Computed values

PBEsol run on ordered InTe0.5S0.5 (R3m, rhombohedral) (remark: without LO-TO splitting) finished: highest phonon wavenumber at q = 0 (without LO–TO splitting) = 159 cm⁻¹
vdW-DF3-opt2 run on NaZnAs (P-6m2, hexagonal) finished: formation energy per atom = -0.39 eV/atom
HSE06 run on VCu2Zn (P4/mmm, tetragonal) finished: D(E) averaged from about 0.2 eV below to about 0.2 eV above E_F = 0.573 states/eV per atom, mean Fermi speed = 5.162 10⁵ m/s
LDA run on K5H4I (Immm, orthorhombic) (remark: doubtful) finished: direction-averaged hole mass m_h (harmonic mean) = 3.769 m₀
MACE-MPA-0 (machine-learned potential) run on RuPt5Al6 (C2/m, monoclinic) finished: G_VRH = 60.28 GPa, modulus of elasticity (Hill average) = 163.4 GPa, frequency of the highest optical mode at Γ in the computed cell = 323.3 cm⁻¹, ν_H = 0.355, longitudinal acoustic velocity (polycrystalline average) = 4.748 km/s, S-wave velocity of the polycrystalline material = 2.248 km/s
HSE06 run on La3ZnN (P4/mmm, tetragonal) finished: calculated energy band gap = 0.00 eV
r2SCAN0 run on Ba2Bi2O2S3 (C2/m, monoclinic), -2.25% biaxial strain in the (100) plane, other dimensions held finished: calculated min. direct gap = 3.232 eV
PBEsol run on Zn3In2O6 (R3m) finished: mean atomic volume = 12.7 Å3/atom
r2SCAN+rVV10 run on Hf2ZrS3Te3 (P3m1) (remark: without LO-TO splitting) finished: highest phonon wavenumber at q = 0 (without LO–TO splitting) = 302 cm⁻¹
SevenNet-0 (machine-learned potential) run on LuIrSi3 (I4mm) finished: mean atomic volume = 16.9 Å3/atom
vdW-DF3-opt1 run on CsBeAs (P4/nmm, tetragonal) finished: lowest optical phonon frequency at Γ (imaginary shown as negative) = 58.36 cm⁻¹
PBEsol run on Y2LuAlO6 (R-3, rhombohedral), +2% biaxial strain in the (10-10) plane finished: lowest optical phonon frequency at Γ (imaginary shown as negative) = 129.9 cm⁻¹, mean clamped-ion dielectric constant = 4.279, long-wavelength refractive index n_∞ averaged over polarisation directions = 2.069
HSE12 run on PdNi2Sn4 (R-3m, rhombohedral), at 8 GPa finished: D(E) averaged from about 0.2 eV below to about 0.2 eV above E_F = 0.234 states/eV per atom
HSE06 run on GaInNAs (Pmn2_1, orthorhombic), -3% biaxial strain in the (001) plane, other dimensions held finished: D(E) averaged from about 0.2 eV below to about 0.2 eV above E_F = 0.011 states/eV per atom, ΔE vs. the undeformed cell = 24.88 meV atom⁻¹, mean in-plane normal stress in the tension-positive convention = -7.592 GPa
HSE06 run on YNi4Ge (Cmmm) finished: K_0 = 154 GPa
PBE0+SOC run on Lu3ScS4F4 (I4mm, tetragonal) finished: S-wave velocity of the polycrystalline material = 2.774 km/s, θ_D from the mean sound velocity = 373.9 K
HISS run on BaTa2O6 (C2/m) finished: calculated energy band gap = 6.38 eV; vs expt.: BaTa2O6 (orthorhombic): band gap 4.1 eV
HSE06 run on SrTi2Ir3 (P4/mmm, tetragonal) finished: K_0 = 154 GPa
r2SCAN run on CuInAu2Sn2 (R3m) finished: D(E) averaged from about 0.2 eV below to about 0.2 eV above E_F = 0.312 states/eV per atom, ħω_p (directional average) = 6.427 eV, in-plane Drude plasma frequency = 6.506 eV, Drude ħω_p (c-axis component) = 6.264 eV, ρ_0λ averaged over transport directions = 13.30 10⁻¹⁶ Ω m², ρ_0λ within the basal plane = 12.91 10⁻¹⁶ Ω m²
PBEsol run on Y4Te3SeF4 (Cm, monoclinic) finished: longitudinal acoustic velocity (polycrystalline average) = 4.201 km/s, S-wave velocity of the polycrystalline material = 2.111 km/s, θ_D from the mean sound velocity = 248.2 K
mTASK run on ordered BaCd2PSb0.5As0.5 (I4mm, tetragonal), on the lattice of Ba2Ca4P2SbAs finished: D(E) averaged from about 0.2 eV below to about 0.2 eV above E_F = 0.288 states/eV per atom
HSE06 run on CdHgTeSe (Cm) finished: mean atomic volume = 32.1 Å3/atom
HSE06 run on BeZn4S5 (I-4m2, tetragonal), on the lattice of BeZn4Se5 finished: calculated energy band gap = 3.01 eV
LMBJ run on BeZnTe2 (Pmc2_1, orthorhombic) finished: electron band mass = 0.35 m₀